Computed values

## glassy Ga<sub>2</sub>O<sub>3</sub>, O atom (bonded to 3 Ga at 1.87 to 1.97 Å) (the 3rd highest in coupling of 3 such), defect-free quenched configuration #2
DFT-r2SCAN results
remark: such values missed their lab check; a learned potential made the glass
¹⁷O NMR quadrupolar coupling parameter C_Q: 3.31 MHz
quadrupolar asymmetry parameter η<sub>Q</sub>: 0.85

## MoSi<sub>2</sub>(110) surface step CH<sub>2</sub>N(a) → HCN(a) + H(a) (tetragonal phase, Mo/Si-terminated)
optB88-vdW//rev-vdW-DF2 results
remark: not checked against measurements
surface reaction energy ΔE, each adsorbate in its own cell: 0.31 eV

## cyclo[C(CHCH3)CHCHCHCH] adsorbed on Al-terminated RuAl(100)
RPBE//rev-vdW-DF2 results
remark: the same calculation in rev-vdW-DF2 missed its lab check
adsorption energy (negative values indicate binding): -1.41 eV
E<sub>f</sub> (vs. CH<sub>4</sub>(g), H<sub>2</sub>(g)): 7.62 eV

## cubic copper (Fm-3m), randomly distributed O interstitials, N<sub>defects</sub>/N<sub>sites</sub> = 12.0/100
DFT-PBEsol results
minimum O–O nearest-neighbor distance: 2.54 angstrom
d<sub>min</sub>(O–Cu): 1.85 angstrom
minimum Cu–Cu nearest-neighbor distance: 2.32 angstrom

## gas-phase ion-pair formation e⁻ + triaz → (CH3)2CHNNNC(CH3)2⁺ + H⁻ + e⁻, parent molecule: the neutral radical of the 1,3-diisopropyltriazenido ligand
ωB97M-V//ωB97X-D3(BJ) results
remark: not checked against measurements
minimum energy thermochemically required for the reaction at 0 K: 8.52 eV

## amorphous In-Zn oxide (In:Zn = 2:1), In atom (bonded to 4 O; 3.08 Å from the defect) at an O vacancy holding two H (charge 0; as two H on metals; the missing O was bonded to 4 In; nearest metals In at 2.1 Å, In at 2.2 Å, In at 2.7 Å, In at 3.0 Å and In at 3.5 Å)
DFT-r2SCAN results
remark: such values missed their lab check, which had only other elements; a learned potential made the glass; the structure isn't a minimum in HSE06
¹¹⁵In quadrupolar coupling constant C_Q: -232 MHz
quadrupolar asymmetry parameter η<sub>Q</sub>: 0.12

## TaCr2 (P63/mmc), r2SCAN structure
r2SCAN with spin–orbit coupling results
ρ₀λ product along a (constant mean free path approximation): 15.8 ×10⁻¹⁶ Ω m²
c-axis ρ₀λ figure of merit in the constant-mean-free-path approximation: 10.9 ×10⁻¹⁶ Ω m²
product of bulk resistivity and electron mean free path ρ<sub>0λ</sub> (constant λ, conductivity averaged over directions): 13.7 ×10⁻¹⁶ Ω m²

## bare α-Al2O3(0001), C atom (bonded to 3 H and Si; one of 6 alike) of intact adsorbed SiMe3(NHSiMe3), coverage 0.73 per nm²
PBEsol ΔSCF on r2SCAN+rVV10 geometries results
remark: not checked against measurements
core-level C 1s binding-energy shift (relative to C bonded to 3 H and Si in gaseous SiMe3(NHSiMe3)): -0.41 eV

## Ru(0001), with a quarter layer of O in hcp hollows (2×2), C atom (in C9H9O3Ru; bonded to O and Ru, and to 3 Ru of the surface; one of 2 alike) of the adsorbed product of the step Ru(dmbd)(CO)3 → C9H9O3Ru* + H* (Ru(dmbd)(CO)3 dissociates at a C-H bond of one of the diene's methyls; dmbd = 2,3-dimethylbutadiene), coverage 0.99 per nm²
r2SCAN+rVV10 results
remark: the product may have lower forms
C–O bond length: 1.25 angstrom
C–Ru bond length: 2.02 angstrom
shortest C–Ru bond length to the surface: 2.08 angstrom
maximum C–Ru bond distance to the substrate: 2.22 angstrom
z − z(top heavy atom of the adsorbate-free surface): 0.4 angstrom

## MoO<sub>2</sub>Cl<sub>2</sub> + CH<sub>3</sub>OH → MoO(CH<sub>3</sub>O)(OH)Cl<sub>2</sub> (addition, gas phase)
transition-state theory with Eckart tunneling on PW6B95-D3(BJ)//ωB97X-D3(BJ) results
remark: not checked against measurements; may be far slower at low pressure
common logarithm of the high-pressure limiting rate coefficient in cm³ molecule⁻¹ s⁻¹ at 100 °C: -23.3
common logarithm of the high-pressure limiting rate coefficient in cm³ molecule⁻¹ s⁻¹ at 200 °C: -21.5
common logarithm of the high-pressure limiting rate coefficient in cm³ molecule⁻¹ s⁻¹ at 300 °C: -20.3
common logarithm of the high-pressure limiting rate coefficient in cm³ molecule⁻¹ s⁻¹ at 400 °C: -19.4

## gallium arsenide, H at an interstitial site, defect charge -1, point group C3v
PBEsol at r2SCAN's lattice results
H-Ga bond distance at the defect in the 64-site cell with one k-point: 1.676 angstrom

## Ge dangling-bond defect of the Ge_2O≡Ge type near the interface of Al<sub>2</sub>O<sub>3</sub> on Ge(001), 0.8 Å deep in Ge, interface 1, top Al<sub>2</sub>O<sub>3</sub>/Ge(001) interface
DFT-HSE06 results
remark: one site in one model; one charge is only metastable; this method failed its lab check on Si and SiC
unrelaxed charge transition level (+1 → 0, initial-state geometry) with respect to the valence band top of Ge: 0.05 eV
E(q = 0, geometry of q = +1) − E(q = 0, relaxed geometry): 0.40 eV
offset ΔQ of the potential energy minima in the configuration coordinate diagram, +1/0: 3.9 amu^½ Å

## the gas-phase reaction AlHI2 → AlHI + I
a collision-limit estimate on ωB97M(2)//PBE0-D3(BJ) with Lindemann falloff results
remark: not checked against measurements
log10 of an upper bound on the rate constant in s⁻¹ at 300 °C, in 100 Pa of N<sub>2</sub>: -18.2

## Ga-Zn-O in the amorphous phase (Ga:Zn at. ratio 1:2), Ga atom (bonded to 4 O; 2.37 Å from the defect) at interstitial H (charge -1; as a hydroxyl; nearest metals Zn at 2.4 Å, Ga at 2.4 Å, Zn at 2.4 Å, Zn at 2.7 Å and Zn at 2.7 Å)
HSE06 on r2SCAN geometries results
remark: such values missed their lab check; a learned potential made the glass; metals trap two of the electrons, and in HSE06 such forms are almost never as stable as charge +1
C_Q(⁷¹Ga): 10.7 MHz

## H-terminated Si(100)-(2×1) (one H per dimer atom), Hf atom (in C13H17HfO; bonded to O and 10 C, and to Si of the surface) of the adsorbed product of the step Si-H* + Hf(MeCp)2Me(OMe) → Si-Hf(MeCp)2(OMe)* + CH4, coverage 0.85 × 10¹⁴ cm⁻²
r2SCAN ΔSCF on r2SCAN+rVV10 geometries results
remark: its lab check passed, but had no case like this; its calibration, in a metal, may not carry over; the product may have lower forms; less sure for a transition metal in a compound
Hf 4f7/2 BE (vs. E<sub>vac</sub> of the adsorbate-free surface, one-point calibration to experiment): 20.49 eV

## elementary step CH<sub>3</sub>N(CH<sub>2</sub>)CH<sub>2</sub>CN(CH<sub>3</sub>)CH<sub>3</sub>* + * → CH<sub>3</sub>N(CH)CH<sub>2</sub>CN(CH<sub>3</sub>)CH<sub>3</sub>* + H* on Co(0001)
r2SCAN+rVV10//rev-vdW-DF2 results
remark: the same calculation in rev-vdW-DF2 missed its lab check
activation energy from the adsorbed reactant: 0.49 eV